Calculated properties

crystal & case & functional & remark & result \\
\hline
gas-phase reaction Cu(dmap)2 + CH$_3$ → Cu(CH$_3$N(CH$_3$)CHCH(CH$_3$)O)(dmap) + CH$_4$ & dmap: 1-dimethylamino-2-propoxide & transition-state theory with Eckart tunneling on r²SCAN-D4//ωB97X-D3(BJ) & not checked against measurements & log10 k$_{HPL}$ at 100 °C (k in cm³/molecule/s) -28.2; log10 k$_{HPL}$ at 200 °C (k in cm³/molecule/s) -25.1; log10 k$_{HPL}$ at 300 °C (k in cm³/molecule/s) -23.1; log10 k$_{HPL}$ at 400 °C (k in cm³/molecule/s) -21.7 \\
the gas-phase oxidative addition CuCl + HBr → CuHBrCl & - & transition-state theory with Eckart tunneling on PW6B95-D3(BJ)//ωB97X-D3(BJ) & the same calculation in ωB97M-V missed its lab check on rates; needs a change of spin, so may be far slower; may be far slower at low pressure; a path in another spin may be far faster & log10 k (k in cm³ molecule⁻¹ s⁻¹, 100 °C, triplet path, high-pressure limit) -42.0; log10 k (k in cm³ molecule⁻¹ s⁻¹, 200 °C, triplet path, high-pressure limit) -35.5; log10 k (k in cm³ molecule⁻¹ s⁻¹, 300 °C, triplet path, high-pressure limit) -31.1; log10 k (k in cm³ molecule⁻¹ s⁻¹, 400 °C, triplet path, high-pressure limit) -28.1 \\
oxidative addition reaction PtCl2(CO) + Cl2 → PtCl4(CO) in the gas phase & - & transition-state theory with Eckart tunneling on ωB97M-V//ωB97X-D3(BJ) & this method missed its lab check on rates; spin-contaminated; may be far slower at low pressure & log10 k$_{HPL}$ at 100 °C (k in cm³/molecule/s) -19.5; log10 k$_{HPL}$ at 200 °C (k in cm³/molecule/s) -18.3; log10 k$_{HPL}$ at 300 °C (k in cm³/molecule/s) -17.5; log10 k$_{HPL}$ at 400 °C (k in cm³/molecule/s) -16.9 \\
gas-phase silyl group transfer between MoF$_5$ and SiH$_2$Cl$_2$ producing Mo(SiHCl$_2$)F$_4$ and HF & - & transition-state theory with Eckart tunneling on CCSD(T)//ωB97X-D3(BJ) & not checked against measurements; its basis overbinds saddles with such heavy atoms, so the barrier is probably too low & log10 k$_{HPL}$ at 100 °C (k in cm³/molecule/s) -35.7; log10 k$_{HPL}$ at 200 °C (k in cm³/molecule/s) -31.3; log10 k$_{HPL}$ at 300 °C (k in cm³/molecule/s) -28.4; log10 k$_{HPL}$ at 400 °C (k in cm³/molecule/s) -26.3 \\
gas-phase ligand exchange between SnH$_3$Cl and AlH$_3$ to form SnH$_4$ and AlH$_2$Cl & - & transition-state theory with Eckart tunneling on CCSD(T)//ωB97X-D3(BJ) & not checked against measurements; overstated, as the saddle lies below the reactants; its basis overbinds saddles with such heavy atoms, so the barrier is probably too low & log10 k$_{HPL}$ at 100 °C (k in cm³/molecule/s) -9.4; log10 k$_{HPL}$ at 200 °C (k in cm³/molecule/s) -9.4; log10 k$_{HPL}$ at 300 °C (k in cm³/molecule/s) -9.7; log10 k$_{HPL}$ at 400 °C (k in cm³/molecule/s) -10.0 \\
gas-phase abstraction Ru(cymene)(tmm) + F → Ru(cyclo[C(C(CH3)2)CHCHC(CH3)CHCH])(tmm) + HF & cymene: p-cymene, tmm: trimethylenemethane & transition-state theory with Eckart tunneling on PW6B95-D3(BJ)//ωB97X-D3(BJ) & not checked against measurements; in ωB97M-V at 300 °C it's limited by collisions, so only an upper bound; overstated, as the saddle lies below the reactants & log10 k$_{HPL}$ at 100 °C (k in cm³/molecule/s) -9.3; log10 k$_{HPL}$ at 200 °C (k in cm³/molecule/s) -9.2; log10 k$_{HPL}$ at 300 °C (k in cm³/molecule/s) -9.2; log10 k$_{HPL}$ at 400 °C (k in cm³/molecule/s) -9.2 \\
homogeneous gas reaction in which RhCl(CO) oxidatively adds HBr to afford RhHBrCl(CO) & - & transition-state theory with Eckart tunneling on PW6B95-D3(BJ)//ωB97X-D3(BJ) & the same calculation in ωB97M-V missed its lab check on rates; needs a change of spin, so may be far slower; may be far slower at low pressure; a path in another spin may be far faster & log10 k (k in cm³ molecule⁻¹ s⁻¹, 100 °C, triplet path, high-pressure limit) -13.3; log10 k (k in cm³ molecule⁻¹ s⁻¹, 200 °C, triplet path, high-pressure limit) -13.0; log10 k (k in cm³ molecule⁻¹ s⁻¹, 300 °C, triplet path, high-pressure limit) -12.7; log10 k (k in cm³ molecule⁻¹ s⁻¹, 400 °C, triplet path, high-pressure limit) -12.5 \\
gas-phase reaction TiI4 + HBr → TiBrI3 + HI & - & transition-state theory with Eckart tunneling on ωB97M-V//ωB97X-D3(BJ) & this method missed its lab check on rates & log10 k$_{HPL}$ at 100 °C (k in cm³/molecule/s) -20.8; log10 k$_{HPL}$ at 200 °C (k in cm³/molecule/s) -18.9; log10 k$_{HPL}$ at 300 °C (k in cm³/molecule/s) -17.6; log10 k$_{HPL}$ at 400 °C (k in cm³/molecule/s) -16.7 \\